Simulation summary

Formula, System, Method, Remark, Result
amorphous SiO2 with 4.1 OH per nm², "C atom (in a molecule with no bond to the surface; bonded to 3 C) of intact adsorbed benzaldehyde, coverage 0.69 per nm²", HSE06 ΔSCF on r2SCAN+rVV10 geometries, "not checked against measurements; one small patch, and a learned potential made the glass; the surface is metastable, as it has a lower form; at best metastable, as a reacted form is lower", core-level C 1s binding-energy shift (relative to C bonded to 3 C in gaseous benzaldehyde) -0.08 eV
bare (001) surface of monoclinic HfO2, "C atom (bonded to 2 C and O) of intact adsorbed acetylacetone (enol), surface coverage 0.95 nm⁻²", r2SCAN ΔSCF on r2SCAN+rVV10 geometries, "not checked against measurements; the surface is metastable, as it has a lower form; at best metastable, as a reacted form is lower; a bond of the surface opens", "shift in carbon 1s binding energy from that of carbon bonded to O and 2 C in gaseous acetylacetone at heavy-atom distances of 1.31, 1.38 and 1.49 Å -1.04 eV; initial-state part of the C 1s shift (relative to C bonded to O and 2 C in gaseous Hacac, 1.31, 1.38 and 1.49 Å from its heavy neighbours) 0.13 eV; final-state (screening) part of the C 1s shift (relative to C bonded to O and 2 C in gaseous Hacac, 1.31, 1.38 and 1.49 Å from its heavy neighbours) -1.17 eV"